Computed values

formula & system & functional & remark & out-of-plane IR intensity per cell [km/mol] \\
\hline
α-cristobalite SiO₂(101) surface with 4.9 single silanol groups per nm² & band of the O-H stretch of hydrogen-bonded OH bonded to Si (the lower in wavenumber of 2 such; one mode per cell) at the reacting site after the step O-Hf(C5H5)(NMe2)2* → O-HfH(C5H5)(NMe2)* + MeN=CH2 (earlier: HfCp(NMe2)3 binds at O-H and loses NMe2 as HNMe2), 1.6 nm² supercell & rev-vdW-DF2 & not checked against measurements; the product may have lower forms & 37 \\